Within rev-vdW-DF2, WTaS$_4$ in P-6m2 (fixed TaWSe$_4$ cell) is found to have an average nearest-neighbor distance of 2.482 angstrom and a mean S-site bond distance (CN = 3) of 2.482 angstrom.

Sc4CuAgAl2 in P4/mmm (+2% biaxial strain in the (001) plane, other dimensions held) was studied in LDA, where its average nearest-neighbor distance equals 2.888 angstrom, its distance from silver to the closest atom in its first coordination shell equals 2.936 angstrom and its maximum first-shell bond length around silver equals 2.936 angstrom.